Simulation summary

With HSE06@PBE, we obtain for rubidium calcium cadmium chloride (Rb4Ca3CdCl12) [Im-3m] a calculated electronic band gap of 6.18 eV. With PBE+U, we obtain for sodium chromium oxide (Na6CrO5) [Cmcm] a maximum spin magnetic moment on a single atom of 2.100 μ_B. With DFT-LDA, we obtain for HfTi2SiO8 [Pm] (+3% uniaxial strain along [010], other dimensions held) (remark: doubtful: the differences between the cells may be largely numerical noise or rounding) a directionally averaged hole effective mass (harmonic mean) of 1.707 m₀. Calculations on Pb3S2Se [I4/mmm] (+1% biaxial strain in the (001) plane) with HSE06@PBE yield a calculated electronic band gap of 0.61 eV. With DFT (PBEsol), we obtain for Ga5BN4P2 [P3m1] a ΔHf of -0.40 eV/atom. With r2SCAN meta-GGA, we obtain for ferroelectric LiNbO3 [R3c] (-2% uniaxial strain along [1-100]) an average transverse strain of 0.473 %. With PBE+D3(BJ), we obtain for In3GaTe2Se2 [P3m1] a calculated electronic band gap of 0.18 eV. Calculations on Ni2Cu3Al intermetallic [Pm] (+1.2% biaxial strain in the (001) plane) with DFT-LDA yield a magnetic moment per atom of 0.10 μB per atom. Calculations on ordered ZnSe0.5Te0.5 [P3m1] (+1% uniaxial strain along [0001]) with DFT (PBE) yield an energy relative to the unstrained structure of 0.567 meV/atom and a uniaxial stress (tension positive) of 0.833 GPa. Calculations on lead zirconium titanium oxide (Pb3Zr2TiO9) [Pm] (+1% biaxial strain in the (001) plane) with HSEsol yield a calculated smallest valence-to-conduction band gap at the same k-point of 4.053 eV. With DFT-LDA, we obtain for Hf3SSe5 [P3m1] (remark: doubtful: it includes the strain energy of another functional's geometry) a ΔHf of -1.40 eV/atom. With r2SCAN meta-GGA, we obtain for titanium vanadium silicide (TiVSi4) [P2/c] (-2% uniaxial strain along [100]) a maximum first-shell Ti–neighbour separation r_max of 2.721 Å and an average transverse strain of 0.515 %. With PET-OMAD-S (machine-learned potential), we obtain for ordered Mg0.5Zn0.5PC [Pmm2] a lowest Γ-point phonon frequency excluding acoustic modes (imaginary reported as negative) of -83.24 cm⁻¹. Calculations on wurtzite ZnSe [P63mc] with HSE06 hybrid DFT yield a calculated smallest valence-to-conduction band gap at the same k-point of 2.767 eV. In experiments on it, the band gap is 2.8 eV (wurtzite, 0 K, direct). Calculations on ordered Ga0.5Al0.5P [P3m1] (-1.6% uniaxial strain along [0001]) with r2SCAN meta-GGA yield an average volume per atom of 20.2 Å^3/atom. With PW91, we obtain for potassium copper arsenide (KCu4As2) [R-3m] (-1.5% biaxial strain in the (0001) plane) a density of states within about 0.2 eV of the Fermi energy of 0.281 states/eV per atom, an energy relative to the unstrained structure of 4.974 meV/atom and a direction-averaged in-plane stress σip (positive for tension) of -2.960 GPa.